Nb-Pd compound NbPd7 [Fmmm] / DFT (r2SCAN) (remark: doubtful) / electronic density of states near the Fermi level (within about 0.4 eV) 0.600 states/eV per atom
W-Ru-Al compound WRu3Al2 [P4/mmm] / TASK / electronic density of states near the Fermi level (within about 0.2 eV) 0.472 states/eV per atom